Calculated properties

When Cl1 Ga1 Hg1 S1 [P3m1] is calculated with r²SCAN+rVV10, the quadrupole coupling size (S) is 12.1 MHz, the highest NQR line (S) is 6.05 MHz, the field gradient Vzz (Cl) is 21.5 ×10²¹ V/m², the field gradient's asymmetry (Cl) is 0.00, the quadrupole coupling size (Cl) is 42.4 MHz and the highest NQR line (Cl) is 21.2 MHz.

We ran DFT (r2SCAN) on Ba2 O6 Pd1 Th1 [Fm-3m] and found that its electrons per atom (filled shells, Th 5f) is 0.8, its band centre from the valence band top (filled shells, Th 5f) is -1.80 eV, its electrons per atom (filled shells, O 2p) is 4.9 and its band centre from the valence band top (filled shells, O 2p) is -2.02 eV.

We ran DFT (r2SCAN) on Ag3 Au1 Pt3 [P6_3/m] and found that its plasma frequency is 4.34 eV, its rms Fermi velocity is 5.42 ×10⁵ m/s, its resistivity times mean free path is 15.3 ×10⁻¹⁶ Ω m², its lowest plasma frequency is 3.93 eV, its highest plasma frequency is 5.05 eV and its resistivity times mean free path along best axis is 10.4 ×10⁻¹⁶ Ω m².

We ran r²SCAN+U+rVV10 shifted to the HSE06 gap on CaMn(HAsO4)2·2H2O [P-1] and found that its refractive index at long wavelengths is 1.65, its electronic permittivity is 2.72, its refractive index at 589 nm is 1.67, its birefringence at long wavelengths is 0.021, its birefringence at 589 nm is 0.021 and its Abbe number is 53. As measured, CaMn(HAsO4)2·2H2O (P-1) has a refractive index of 1.642 (fluckite, at 589 nm, greatest principal value).

We ran r²SCAN with spin–orbit coupling on Cd1 Mg2 S4 Zn1 [I-42m] and found that its valence split off energy is 0.066 eV, its valence spin splitting is 0.00 meV and its conduction spin splitting is 0.00 meV.

When Cd2 Se1 Te3 Zn2 [C2] is calculated with r²SCAN+rVV10, the mean electron mass is 0.11 electron masses.

When Au3 Mg3 Pd2 [Pmmm] is calculated with DFT (r2SCAN), the interband ε2 (3 eV) is 8.0 and the interband ε2 (5 eV) is 4.5.

When gold monosulfide (AuS) [C2/m] is calculated with hybrid DFT (HSE06), the theoretical least direct gap is 1.90 eV, the theoretical band gap with spin-orbit coupling is 0.99 eV and the theoretical least direct gap with spin-orbit coupling is 1.92 eV.

We ran DFT (r2SCAN) on Ag1 Ca1 Sr1 Zn1 [Amm2] and found that its unscreened plasma energy of free electrons is 4.25 eV, its least unscreened plasma energy over polarisations is 3.43 eV, its lowest plasmon is 9.24 eV, its plasmonic quality −ε1/ε2 at 633 nm is 1.0, its sunlight absorbed by an opaque piece is 28 % and its daylight through a 10 nm film is 47 %.

We ran DFT (r2SCAN) on Hf2 Pd3 Ti1 [Cmmm] and found that its states at the Fermi level per eV per atom of its element (Hf 5d) is 0.77, its states at the Fermi level per eV per atom of its element (Ti 3d) is 1.13 and its states at the Fermi level per eV per atom of its element (Pd 4d) is 0.25.

We ran DFT (r2SCAN) on Ag1 F6 Na3 [P2_1/c] and found that its field gradient Vzz (Ag) is -0.74 ×10²¹ V/m² and its field gradient's asymmetry (Ag) is 0.22.

We ran DFT (r2SCAN) on Nb1 Se4 V2 [C2/m] (remark: With all its spins parallel, the crystal lies 76 meV per spin above this order in r2SCAN, which is far more than in the model. So its spins don't follow the model, and none of these values can be relied on) and found that its mean spins with what they induce (Nb) is 1.53 μB and its mean spins with what they induce (V) is 2.21 μB.

When Mo2 Si3 Ti3 [Amm2] is calculated with DFT (r2SCAN), the net moment is 0.0 μB per atom.

When As4 Hf2 Ni2 Pd2 Ti1 [Pm] is calculated with DFT (r2SCAN), the states at the Fermi level per eV per atom of its element (Hf 5d) is 0.13, the states at the Fermi level per eV per atom of its element (Ti 3d) is 0.24, the states at the Fermi level per eV per atom of its element (Ni 3d) is 0.12, the states at the Fermi level per eV per atom of its element (Pd 4d) is 0.051, the states at the Fermi level per eV per atom of its element (As 4s) is 0.003 and the states at the Fermi level per eV per atom of its element (As 4p) is 0.055.

We ran DFT (r2SCAN) on Cu1 Ni2 Ru1 [P4/mmm] and found that its permittivity at 633 nm (ε1) is -24 and its permittivity at 633 nm (ε2) is 32.

When Ag2 Mg9 Sr3 [Immm] is calculated with DFT (r2SCAN), the unscreened plasma energy of free electrons is 4.38 eV, the least unscreened plasma energy over polarisations is 3.66 eV, the lowest plasmon is 9.61 eV, the plasmonic quality −ε1/ε2 at 633 nm is 1.6, the sunlight absorbed by an opaque piece is 22 % and the daylight through a 10 nm film is 43 %.

When chromium (Cr) [Pm-3n] is calculated with DFT (r2SCAN), the shear modulus is 124 GPa, the Young's modulus is 323 GPa, the Poisson ratio is 0.30, the density is 7.54 g/cm³, the hydrostatic bulk modulus is 275 GPa and the universal anisotropy index is 0.77. In experiments on Cr (Pm-3n), the density is 7.152 g/cm³ (Cr3Si type). In experiments on Cr (Im-3m), the Poisson's ratio is 0.21 (isotropic) and the bulk modulus is 160 GPa (298 K). In experiments on Cr (bcc, Im-3m), the shear modulus is 115.3 GPa and the Young's modulus is 290 GPa (293 K).

We ran DFT (r2SCAN) on As2 Hf1 Pd1 [P4/nmm] and found that its states at the Fermi level per eV per atom of its element (Hf 5d) is 0.46, its states at the Fermi level per eV per atom of its element (Pd 4d) is 0.99, its states at the Fermi level per eV per atom of its element (As 4s) is 0.029 and its states at the Fermi level per eV per atom of its element (As 4p) is 0.40.

When YSc2Rh9 [R-3m] is calculated with DFT (r2SCAN), the permittivity at 633 nm (ε1) is -11 and the permittivity at 633 nm (ε2) is 28.

We ran DFT (r2SCAN) on Au8 Ti1 Zn2 [C2/m] and found that its mean Bader charge (Ti) is 1.60 e, its mean Bader charge (Au) is -0.37 e and its mean Bader charge (Zn) is 0.66 e.

We ran r²SCAN+rVV10 on Bi1 S7 Sn4 [Cm] and found that its electrons per atom (filled shells, Bi 6s) is 1.9, its band centre from the Fermi level (filled shells, Bi 6s) is -11.08 eV, its electrons per atom (filled shells, Bi 6p) is 2.2, its electrons per atom (filled shells, Sn 5s) is 1.6, its band centre from the Fermi level (filled shells, Sn 5s) is -6.65 eV and its electrons per atom (filled shells, Sn 5p) is 1.8.

When Ba2 Fe1 In1 O5 [Cmc2_1] is calculated with r²SCAN+U shifted to the HSE06 gap, the refractive index at long wavelengths is 1.99, the electronic permittivity is 3.95, the refractive index at 589 nm is 2.04, the birefringence at long wavelengths is 0.053, the birefringence at 589 nm is 0.057 and the Abbe number is 25.

We ran DFT (r2SCAN) on Ta6 W1 [C2/m] and found that its interband ε2 (3 eV) is 16 and its interband ε2 (5 eV) is 15.

When Ag1 Cu3 Sc4 [Pmmm] is calculated with DFT (r2SCAN), the width of hyperbolic range is 0.00 eV and the mean interband ε2 from 800 to 2500 nm is 19.

We ran DFT (r2SCAN) on Al6 Mg1 Pd5 [Cmmm] and found that its absorption of a small sphere in water (400 to 700 nm) is 21 μm²/μm³ and its absorption of a small sphere in water (700 to 1350 nm) is 7.3 μm²/μm³.

When Ag1 Cu2 In2 Mg1 Y3 [Amm2] is calculated with DFT (r2SCAN), the colour CIELAB (L*) is 79, the colour CIELAB (a*) is 1, the colour CIELAB (b*) is 5 and the colour CIELAB (C*) is 5.

We ran DFT (r2SCAN) on YScAu4Al2 [R-3m] and found that its resistivity times mean free path along worst axis is 15.0 ×10⁻¹⁶ Ω m².

When Hf2In2C [R-3m] is calculated with DFT (r2SCAN), the quadrupole coupling size (In) is 428 MHz, the highest NQR line (In) is 71.3 MHz, the field gradient Vzz (C) is 0.19 ×10²¹ V/m² and the field gradient's asymmetry (C) is 0.00.

We ran DFT (r2SCAN) on Ca3IrN3 [P63/m] and found that its theoretical band gap with spin-orbit coupling is 0.00 eV.

When Ni2Ta11Se8 [Pnnm] is calculated with DFT (r2SCAN), the nearest neighbours (Ni–Ta) is 2.48 Å and the nearest neighbours (Ta–Se) is 2.54 Å.

When Ba2SrTeO6 [R-3] is calculated with DFT (r2SCAN), the quadrupole coupling size (Sr) is 12.5 MHz, the highest NQR line (Sr) is 2.08 MHz, the field gradient Vzz (Te) is 0.097 ×10²¹ V/m², the field gradient's asymmetry (Te) is 0.00, the field gradient Vzz (O) is 9.45 ×10²¹ V/m² and the field gradient's asymmetry (O) is 0.09.

When Al7 Ba2 Cu1 [P-4m2] is calculated with DFT (r2SCAN), the interband ε2 (3 eV) is 17 and the interband ε2 (5 eV) is 4.6.